DFT results

The adsorbed product of the step Hf-O-H* + SiH(NMe2)3 → Hf-O-SiH(NMe2)2* + HNMe2 (earlier: HfCl4 binds at O-H and loses Cl as HCl, then H2O replaces the grafted group's Cl with OH, releasing HCl (three times)) on OH-terminated α-cristobalite SiO2(101) bearing 4.9 single Si–OH groups per square nanometer (adsorbate coverage of 0.61 per nm²) was studied in r²SCAN on r²SCAN+rVV10 geometries (remark: the product may have lower forms), where its vacuum level (VL) shift due to the adsorbate, referenced to the adsorbate-free surface equals -0.85 eV.